First-principles data

Y2IrAu3Ga4 (#115) was studied in r²SCAN, where its electrons per atom (filled shells, Y 4d) equals 2.0, its band centre from the Fermi level (filled shells, Y 4d) equals -2.66 eV, its electrons per atom (filled shells, Ir 5d) equals 8.1, its band centre from the Fermi level (filled shells, Ir 5d) equals -2.79 eV, its electrons per atom (filled shells, Au 5d) equals 9.5 and its band centre from the Fermi level (filled shells, Au 5d) equals -5.63 eV. MgCoF5 (Immm) was studied in HSE, where its theoretical least direct gap equals 4.38 eV.